| crystal | space group | case | method | DOS near E_F (about ±0.2 eV) [states/eV per atom] | spin polarization around the Fermi energy [%] | highest spin moment of any atom [Bohr magnetons] |
|---|---|---|---|---|---|---|
| Sc3CoCu2 | P4/mmm, #123 | keeping the Sc3CoAu2 lattice | MGGAC | 0.613 | 14.50 | 1.435 |